Computed values

At the DFT (PBEsol) level, monoclinic Na₂Tl₃Br₅ (C2/m) shows a polycrystalline shear wave velocity of 1.219 km s⁻¹ and a Debye temperature from elastic constants of 128.5 K.